Calculated properties

In2Al4As3Sb3 (Cm), substitutional Ga on the Al site (site 1 of 4), 12.5% Ga substitution
functional: r2SCAN+D3(BJ)-ATM+SOC
theoretical maximum bandgap in the neighbourhood of the Fermi energy: 0.617 eV
theoretical E_gap (HOMO-LUMO): 0.617 eV

SrPd4Al8 (C2/m)
functional: r2SCAN
length of lattice vector a: 10.42 Å
cell parameter along the b axis: 8.906 Å
c: 5.409 Å

ZrAu2Ga, slab model of the (110) surface, t ≈ 9 Å, outermost Au atoms replaced with Ag
functional: PBEsol
DOS within ~0.2 eV of E_F: 0.605 states/eV per atom

Nb13Rh3 (Amm2), neutral Rh-on-Nb antisite defect (site 1 of 7), 32-atom simulation cell
functional: r2SCAN+D3(BJ)-ATM
DOS within ~0.4 eV of E_F: 0.800 states/eV per atom

Ni2In3 (P-3m1), substitutional Mn on the In site (11-fold site), on 1 of 18 sublattice sites
functional: MACE-MPA-0 (machine-learned potential)
substitution energy: 0.6 eV

Nb5Si3 (Fmmm), V substituting for Si (10-fold site), 1 in 12
functional: PBEsol
DOS within ~0.4 eV of E_F: 0.493 states/eV per atom

L12 FePt3 (Pm-3m)
functional: r2SCAN+rVV10
remark: not the ground state
DOS within ~0.4 eV of E_F: 0.792 states/eV per atom
spin polarization near the Fermi level: -33.45 %
maximum spin magnetic moment on a single atom: 3.578 Bohr magnetons
observed: ordered moment 3.3 μB (Cu3Au type, for Fe, 0 K, saturation moment)

CrCuAl2 (P4/mmm), neutral Al-on-Cr antisite defect, 32-atom simulation cell
functional: HSE06
DOS within ~0.4 eV of E_F: 0.273 states/eV per atom
spin polarization near the Fermi level: 0.59 %
total magnetization of the cell: 22.71 Bohr magnetons
maximum spin magnetic moment on a single atom: 3.361 Bohr magnetons

TaW3Se8 (Imm2), As substituting for Se (site 4 of 4), 1 in 16
functional: r2SCAN+D3(BJ)
DOS within ~0.4 eV of E_F: 0.268 states/eV per atom

RuPtZnAl(110) surface (F-43m), thickness t = 17.0 Å
functional: rev-vdW-DF2
remark: doubtful
DOS within ~0.2 eV of E_F: 0.507 states/eV per atom

BaCaCdPAs (Cmc21), (010) surface, 8.6 Å film
functional: r2SCAN
theoretical smallest valence-to-conduction band gap at the same k-point: 0.878 eV

Hf5TiN6 (P2/m), neutral Hf monovacancy (site 3 of 3), 24-atom simulation cell
functional: rev-vdW-DF2
DOS within ~0.4 eV of E_F: 0.298 states/eV per atom

ScRuIn(10-10) surface (P-62m), thickness t = 4.4 Å
functional: PBEsol+DMFT
theoretical energy gap: 0.0 eV

Rh3Ni (I4/mmm)
functional: PBEsol
elastic stiffness constant C12: 203.6 GPa
elastic stiffness constant C13: 208.0 GPa
elastic stiffness constant C33: 418.3 GPa
elastic stiffness constant C44: 180.4 GPa
maximum spin magnetic moment on a single atom: 0.379 Bohr magnetons
VRH Poisson's ratio: 0.280

Ti3Sn (Pm-3m), substitutional Mg on the Ti site, on 1 of 24 sublattice sites
functional: r2SCAN
DOS within ~0.4 eV of E_F: 1.291 states/eV per atom

PdAg8(100) surface (I4/mmm), thickness t = 8.6 Å
functional: PBEsol
γ_surf: 1.2 J/m²

WSi7C8 (Pm), Ge substituting for C (site 2 of 8), 1 in 16
functional: r2SCAN
substitution energy: 4.3 eV

Ga4AlP4As (I-4), neutral interstitial Li, 30-site supercell, all Δμ = 0 relative to the elemental phases
functional: r2SCAN
ΔE_f: 0.7 eV

IrCo5Al6 (C2/m), substitutional Cu on the Co site (site 1 of 3), on 1 of 15 sublattice sites
functional: r2SCAN
DOS within ~0.4 eV of E_F: 0.443 states/eV per atom

Zr3S2Se3Te, sheet
functional: vdW-DF3-opt2
theoretical E_gap (HOMO-LUMO): 0.134 eV

Co2Pd5AuNi6 (C2)
functional: HSE06
theoretical energy gap: 0.0 eV

Ni4Cu3Zn (I4/mmm), substitutional Al on the Zn site, on 1 of 4 sublattice sites
functional: r2SCAN
substitution energy: -1.3 eV

MgNiO3 (R-3), neutral Mg-on-Ni antisite, 40-atom cell
functional: HSE06
theoretical maximum bandgap in the neighbourhood of the Fermi energy: 1.995 eV
theoretical E_gap (HOMO-LUMO): 0.368 eV
total magnetization of the cell: 2 Bohr magnetons
maximum spin magnetic moment on a single atom: 0.422 Bohr magnetons

TiMoN2(10-10) surface (P-3m1), thickness t = 9.8 Å
functional: r2SCAN
DOS within ~0.2 eV of E_F: 0.414 states/eV per atom